DFT results

A neutral Y vacancy in BaYMn2O5 (P4/nmm) (Y-rich) was studied in r2SCAN+U, where its defect formation enthalpy ΔHf equals 8.25 eV.

Within DFT (r2SCAN), a neutral missing Rh atom in Rh3 Si4 (Pnma) (Rh-rich chemical potential, lattice site 4c, frac. coords. [0.18, 0.25, 0.01]) is found to have a defect formation enthalpy ΔHf of 3.45 eV.

A neutral Ca vacancy in CaNi4O8 (R-3m) (Ca-rich) was studied in r2SCAN+U, where its defect formation enthalpy ΔHf equals 9.10 eV.

Within DFT (r2SCAN), a neutral Ge vacancy in ScFe6Ge4 (R-3m) (site 6c at 0 0 0.13, Ge-rich) is found to have a defect formation enthalpy ΔHf of 1.69 eV.

Within DFT (r2SCAN), a neutral Ba vacancy in cubic BaZrO3 (Pm-3m) (Ba-rich) is found to have a defect formation enthalpy ΔHf of 9.38 eV.

A neutral missing Ta atom in LiNbO3-type lithium tantalate (under tantalum-rich conditions) was studied in DFT (r2SCAN), where its defect formation enthalpy ΔHf equals 15.31 eV.

Within DFT (r2SCAN), a neutral missing Ni atom in Ni1 P3 W2 (C2/m) (2a position, fractional coordinates 0, 0, 0, nickel-rich environment) (remark: Another defect let the crystal relax to a form that is 9 meV per atom lower, so the crystal may be unstable, though in a metal so small a gain may come from the sampling of k-points) is found to have a defect formation enthalpy ΔHf of 0.33 eV.

Within DFT (r2SCAN), a neutral missing La atom in Ge4 La3 Rh4 (Immm) (4j, frac. coords. 0.5 0 0.36, μ_La at the La-rich limit) is found to have a defect formation enthalpy ΔHf of 4.38 eV.

A neutral missing As atom in As1 Ba1 F1 Mn1 (P4/nmm) (under arsenic-rich conditions) was studied in DFT (r2SCAN), where its defect formation enthalpy ΔHf equals 3.86 eV.

A neutral missing Ca atom in B4 Ca2 Rh5 (Fmmm) (under calcium-rich conditions) was studied in DFT (r2SCAN), where its defect formation enthalpy ΔHf equals 3.52 eV.

A neutral O vacancy in cubic LaAlO3 (Pm-3m) (O-rich) was studied in DFT (r2SCAN), where its defect formation enthalpy ΔHf equals 6.65 eV.

A neutral missing Te atom in La2 N2 Te1 (C2/c) (under tellurium-rich conditions) was studied in DFT (r2SCAN), where its defect formation enthalpy ΔHf equals 3.20 eV.

A neutral Rb vacancy in Rb2W3O9(TeO3) (P31c) (site 2b at 1/3 2/3 0, Rb-rich) was studied in DFT (r2SCAN), where its defect formation enthalpy ΔHf equals 5.61 eV.

Within r2SCAN+U, a neutral Sr vacancy in SrMgNiF6 (P-31c) (Sr-rich) is found to have a defect formation enthalpy ΔHf of 13.45 eV.

Within DFT (r2SCAN), a neutral missing Si atom in lanthanum disilicate (P1) (1a position, fractional coordinates 0.46, 0.87, 0.05, silicon-rich environment) is found to have a defect formation enthalpy ΔHf of 11.69 eV.

Within DFT (r2SCAN), a neutral missing Al atom in Al4 O8 Ti1 (C2/m) (Al-rich chemical potentials, position 4i, (x, y, z) = (0.46, 0, 0.29)) is found to have a defect formation enthalpy ΔHf of 12.70 eV.